[r²SCAN+rVV10] bare W(110) surface, reaction Mo(CO)6 → Mo(CO)5* + CO* at a full inhibitor layer of ethanol (bound by EtOH → C2H5O* + ½ H2; 6.7 per nm²), less one molecule per cell,, surface cell area 1.48 nm² (remark: not checked against measurements; the inhibitors move aside, over an unknown barrier; the reference layer relaxed to a lower form; the top may be a constrained point on the way into the layer): energy of the transition state with respect to the separated reactants = 1.22 eV, ΔE‡ shift of the TS level by the inhibitor (inhibited − uninhibited, best site on each) = 6.82 eV